Calculated properties

Nb2 Ru2 Ti3 in R-3m, No. 166, (01-12) surface plane by r2SCAN → work function Φ 3.37 eV
B2 La2 Pt5 in P4/mmm, No. 123 by r2SCAN → volume 17.2 Å^3/atom
Ba4 Bi1 O6 Sc2 in I4/mmm, No. 139 by r2SCAN → theoretical density 6.00 g/cc, E_hull (compound itself excluded from the hull) -22 meV/atom, cohesive energy of the solid 5.75 eV/atom, electronic DOS g(EF) 0.07 per eV per atom
MgZr2N in P63/mmc by r2SCAN → theoretical density 5.05 g/cc, cohesive energy of the solid 5.45 eV/atom, electronic DOS g(EF) 0.464 per eV per atom
C2 Hf4 N3 Ti2 in C2/m, No. 12 by PBEsol → theoretical density 10.97 g/cc, E_hull (compound itself excluded from the hull) 63 meV/atom, electronic DOS g(EF) 0.34 per eV per atom
Bi1 Ga3 Ge11 Hf8 Te1 in Amm2, No. 38 by a learned potential, on a structure that the potential relaxed and DFT didn't → volume after relaxation with a machine-learning interatomic potential instead of DFT 18.49 Å^3/atom, energy of formation ΔEf from a machine-learned interatomic potential at the geometry optimized with that potential rather than DFT -0.555 eV/atom, energy relative to competing phases from a machine-learning potential, on a geometry optimized with the potential but not with DFT 25 meV/atom
O5 Sc2 Se1 in P2_1/c, No. 14 by HSE06 → calculated bandgap 5.82 eV
As2 Cd1 K4 in R-3m, No. 166 by r²SCAN+rVV10 → magnetic moment 0.00 Bohr magnetons per atom